Computed values

Fe2Ga3N5 [Cmc21] | HSE06 hybrid DFT | calculated band gap 3.42 eV
Mg2P2Zn [P3m1] | r2SCANh | calculated band gap 1.84 eV
Cs3O4V [Pmmn] | HSE06 hybrid DFT | calculated band gap 5.35 eV
F2OS [Cm] | HSE06 hybrid DFT | calculated band gap 6.68 eV